DFT results

formula; space group; case; method; result
Zr4Pt4SnGeSi2; Pm, #6; -2.4% uniaxial strain along [001]; hybrid DFT (HSE06); theoretical energy band gap 1.4 eV
Y2Ir2Co; Immm, #71; at 5 GPa; BLYP; magnetization M 0.2 μB/atom